Simulation summary

| Formula | Case | Theory | Remark | Thermodynamic threshold energy at 0 K [eV] |
|---|---|---|---|---|
| gas-phase dissociative ionization e⁻ + Sc(SMe)3 → Sc(SMe)2 + SMe⁺ (rearranged) + 2 e⁻ | - | r2SCAN-D4//ωB97X-D3(BJ) | not checked against measurements | 11.76 |
| the gas-phase ion-pair formation e⁻ + Hf(NMe2)3(OAc) → Hf(NMe2)2(OAc)⁺ + NMe2⁻ + e⁻ | - | PBE0-D3(BJ)//ωB97X-D3(BJ) | not checked against measurements | 8.45 |
| gas-phase dissociative ionization e⁻ + AsMe2(SiMe3) → AsMe2 + SiMe3⁺ + 2 e⁻ | - | B2GP-PLYP-D3(BJ)//ωB97X-D3(BJ) | not checked against measurements | 9.00 |
| the gas-phase ion-pair formation e⁻ + SiH(NMe2)2 → SiH(NMe2)⁻ + NMe2⁺ (rearranged) + e⁻ | - | r2SCAN-D4//ωB97X-D3(BJ) | not checked against measurements | 7.95 |
| gas-phase ion-pair formation e⁻ + Rh(dmae) → Rh⁻ + dmae⁺ (rearranged) + e⁻ | dmae: 2-dimethylaminoethoxo | CCSD(T)//ωB97X-D3(BJ) | not checked against measurements; a ground state's spin is unsure; an atom's spin-orbit lowering may be too small | 6.95 |
| gas-phase dissociative ionization e⁻ + InF3(NCMe) → InF2(NCMe) + F⁺ + 2 e⁻ | NCMe: acetonitrile | CCSD(T)//ωB97X-D3(BJ) | not checked against measurements | 22.21 |
| gas-phase dissociative ionization e⁻ + S(NEt2)2 → S(NEt2) + NEt2⁺ (rearranged) + 2 e⁻ | - | ωB97M-V//ωB97X-D3(BJ) | not checked against measurements | 7.08 |
| gas-phase dissociative ionization e⁻ + NEtMe2 → NMe2⁺ (rearranged) + C2H5 + 2 e⁻ | parent molecule: ethyldimethylamine | ωB97M-V//ωB97X-D3(BJ) | - | 9.01 |
| gas-phase dissociative ionization e⁻ + NiCl2(OMe2) → NiCl2 + Me2O⁺ + 2 e⁻ | - | CCSD(T)//ωB97X-D3(BJ) | not checked against measurements | 10.92 |
| dissociative electron ionisation of an isolated ZrCl3(NiPr2) molecule giving neutral ZrCl2(NiPr2), Cl⁺ and 2 outgoing electrons | - | ωB97M-V//ωB97X-D3(BJ) | not checked against measurements | 18.09 |
| gas-phase dissociative ionization e⁻ + TiF3(NMe2) → TiF3 + NMe2⁺ (rearranged) + 2 e⁻ | - | r2SCAN-D4//ωB97X-D3(BJ) | not checked against measurements | 9.26 |
| gas-phase ion-pair formation e⁻ + AsMe2(NHtBu) → AsMe2⁻ + NHtBu⁺ (rearranged) + e⁻ | - | PBE0-D3(BJ)//ωB97X-D3(BJ) | not checked against measurements | 6.98 |
| gas-phase dissociative electron attachment e⁻ + Mg(EtCp)(OH) → Mg(OH) + EtCp⁻ | - | CCSD(T)//ωB97X-D3(BJ) | not checked against measurements | 1.79 |
| gas-phase dissociative electron attachment e⁻ + AlMe2(iPr-amd) → AlMe2⁻ + iPr-amd | iPr-amd: N,N'-diisopropylacetamidinato | ωB97M-V//ωB97X-D3(BJ) | not checked against measurements | 4.40 |
| gas-phase ion-pair formation e⁻ + AsMe2(OSiMe3) → AsMe2⁺ + OSiMe3⁻ + e⁻ | - | PBE0-D3(BJ)//ωB97X-D3(BJ) | not checked against measurements | 8.73 |
| gas-phase dissociative ionization e⁻ + LaPhCl2 → LaCl2 + Ph⁺ + 2 e⁻ | - | r2SCAN-D4//ωB97X-D3(BJ) | not checked against measurements | 11.37 |
| the gas-phase ion-pair formation e⁻ + NbCl5(C2H4) → NbCl4(C2H4)⁺ + Cl⁻ + e⁻ | - | B2GP-PLYP-D3(BJ)//ωB97X-D3(BJ) | not checked against measurements | 6.92 |
| the gas-phase ion-pair formation e⁻ + Y(NEtMe)2(OH) → Y(NEtMe)(OH)⁻ + NEtMe⁺ (rearranged) + e⁻ | - | B2GP-PLYP-D3(BJ)//ωB97X-D3(BJ) | not checked against measurements | 8.01 |
| the gas-phase dissociative electron attachment e⁻ + Sc(NH2)(OiPr)2 → Sc(NH2)(OiPr)⁻ + OiPr | - | PBE0-D3(BJ)//ωB97X-D3(BJ) | not checked against measurements | 4.32 |
| gas-phase dissociative ionization e⁻ + VO(OEt)3 → V(OEt)3 + O⁺ + 2 e⁻ | - | ωB97M-V//ωB97X-D3(BJ) | not checked against measurements | 19.60 |
| gas-phase dissociative ionization e⁻ + ScCl2(SMe) → ScCl2 + SMe⁺ (rearranged) + 2 e⁻ | - | r2SCAN-D4//ωB97X-D3(BJ) | not checked against measurements | 11.74 |
| the gas-phase dissociative ionization e⁻ + Ti(NH2)2(NMe2) → Ti(NH2)2 + NMe2⁺ (rearranged) + 2 e⁻ | - | PBE0-D3(BJ)//ωB97X-D3(BJ) | not checked against measurements | 9.38 |
| e⁻ + BCl2(hexafluoroacetylacetonate) → BCl2 + rearranged hexafluoroacetylacetonate⁺ + 2 e⁻ in the gas phase | hfac: hexafluoroacetylacetonato | ωB97M-V//ωB97X-D3(BJ) | not checked against measurements | 15.55 |
| the gas-phase dissociative ionization e⁻ + Te(NH2)(NEt2) → Te(NEt2) + NH2⁺ + 2 e⁻ | - | CCSD(T)//ωB97X-D3(BJ) | not checked against measurements | 13.33 |